Calculated properties

When conduction electrons in GaInMgTe₄ in I4̄ is calculated with r2SCAN with spin–orbit coupling, the S at carrier concentration 1e+18 cm⁻³ and T = 900 K is -682 μV/K, the S at carrier concentration 1e+19 cm⁻³ and T = 900 K is -484 μV/K, the S at carrier concentration 1e+20 cm⁻³ and T = 900 K is -294 μV/K and the S at carrier concentration 1e+21 cm⁻³ and T = 900 K is -135 μV/K.